Within r2SCAN with HSE06 band edges, a V(O) center in O8Sr6Zr (space group Fm-3m) (site 24e at 0.21 0 0) (remark: further charges may be stable) is found to have a transition level above valence band (+2/+1) of 2.73 eV, a transition level below conduction band (+2/+1) of 2.57 eV, a transition level above valence band (+1/0) of 4.18 eV and a transition level below conduction band (+1/0) of 1.12 eV.

A S(Se) center in ferroselite (FeSe2) was studied in r2SCAN with HSE06 band edges, where its emission width at 300 K (electron capture at charge +1) equals 0.23 eV.

BeO4Zn3(110) surface (space group Pmn21) (BeO-terminated, with ZnO beneath) was studied in r2SCAN, where its tensile surface stress averaged over directions equals -0.7 N/m.

Within r2SCAN with HSE06 band edges, a thulium atom occupying a silver lattice site in monoclinic silver indium tungstate (space group #13) (growth conditions giving the lowest defect formation energy) (remark: further charges may be stable) is found to have a formation energy with Fermi level at valence band top (charge +2) of -2.81 eV and a formation energy with Fermi level at valence band top (charge +1) of -0.30 eV.

W migration by the interstitial mechanism in La2O3 (space group P-3m1) (hexagonal, charge +6) was studied in r2SCAN, where its migration barrier (within the (0 0 1) plane) equals 1.96 eV and its upper bound on the migration barrier (in all three dimensions) equals 2.83 eV.

Within HSE06, a Br(Se) center in Mg6SSe5 (space group C2/m) (site 4g at 0 0.33 0) (remark: further charges may be stable) is found to have a transition level above valence band (+1/0) of 2.76 eV and a transition level below conduction band (+1/0) of 0.01 eV.

Within r2SCAN, a neutral V(O) center in delafossite AgInO2 (O-rich) is found to have a unrelaxed formation energy of 3.79 eV and a change of net moment of 0.0 μB.

Within r2SCAN, corundum-type O3V2(0001) surface (V-terminated, with 3 O beneath) is found to have a moment within spheres of topmost atoms (V) of 0.80 μB.

Within r2SCAN, Na6Sn2Zn(001) surface (space group C2/m) (Na-terminated, with Na and Sn beneath) is found to have a surface energy of 0.27 J/m².

Cr2CuSe4(110) surface (space group Fd-3m) (CuCrSe2-terminated, with Se beneath) was studied in r2SCAN, where its work function equals 5.55 eV.

Within r2SCAN, a random alloy of Mn0.233Ga0.767Ni (space group Pm-3m) is found to have a formation energy of -0.36 eV per atom.

Within r2SCAN+rVV10 with HSE06 band edges, a Cr(Al) center in AgAlCd2Te4 (space group I-42m) (in the growth that favours it most) is found to have a formation energy with Fermi level at valence band top (charge +1) of 0.83 eV, a formation energy with Fermi level at valence band top (charge 0) of 1.18 eV, a formation energy with Fermi level at valence band top (charge -1) of 2.23 eV and a formation energy with Fermi level at valence band top (charge -2) of 4.15 eV.

Within r2SCAN, an isolated Si solute atom in B2CoMg2Rh5 (space group P4/mbm) (remark: it replaces Co) is found to have a heat of solution at saturation of -0.16 eV and a change of volume of -2.5 Å³ per solute atom.

Li on Zn's site in AgZn2InTe4 (space group I-42m) (in the growth that favours it most) was studied in r2SCAN+rVV10 with HSE06 band edges, where its formation energy with Fermi level at valence band top (charge 0) equals 0.66 eV and its formation energy with Fermi level at valence band top (charge -1) equals 0.71 eV.

The (101) surface of Ca4FeN4 (space group Ibca) (ending in half a plane of N over CaN, from the bulk band edges) was studied in HSE06, where its electron affinity equals 1.70 eV.

Within PBE0, the Nb(Zr)–La(Zr) center in monoclinic O2Zr is found to have a binding energy (positive if they attract) (La_Zr(0) + Nb_Zr(+1) → La_Zr–Nb_Zr(+1)) of 0.23 eV, a binding energy (positive if they attract) (La_Zr(-1) + Nb_Zr(+1) → La_Zr–Nb_Zr(0)) of 0.32 eV, a binding energy (positive if they attract) (La_Zr(-1) + Nb_Zr(0) → La_Zr–Nb_Zr(-1)) of 0.12 eV and a binding energy (positive if they attract) (La_Zr(-1) + Nb_Zr(-1) → La_Zr–Nb_Zr(-2)) of -0.07 eV.